DFT results

- Cu2NiSnO4 (P2/m): revPBE0 largest local spin magnetic moment μ_spin 1.751 Bohr magnetons
- MgCdVO4 (Cm): LDA largest local spin magnetic moment μ_spin 0.965 Bohr magnetons
- GdScO2 (R-3m), at 12 GPa: LDA largest local spin magnetic moment μ_spin 6.842 Bohr magnetons
- GeVTe3 (R-3), on the lattice of GeCrTe3: HSE largest local spin magnetic moment μ_spin 2.113 Bohr magnetons
- CaMnF6 (R-3), biaxial ε∥ = +1%, (0001) plane: r²SCAN largest local spin magnetic moment μ_spin 2.568 Bohr magnetons, strain energy 0.142 meV atom⁻¹, ⟨σ∥⟩ (tension positive) 0.153 GPa
- Cu2SnSiO6 (Pmm2): PBEsol+SOC (remark: not the ground state) largest local spin magnetic moment μ_spin 0.599 Bohr magnetons, maximum absolute m_orb over all atomic sites 0.064 Bohr magnetons
- La2FeAlO6 (I4/m), +3% biaxial strain in (001), no Poisson relaxation: r²SCAN+rVV10 (remark: not the ground state) largest local spin magnetic moment μ_spin 4.036 Bohr magnetons, strain energy 25.67 meV atom⁻¹, ⟨σ∥⟩ (tension positive) 11.04 GPa
- Ca4CdCuO6 (C2/m): AM05+U largest local spin magnetic moment μ_spin 0.522 Bohr magnetons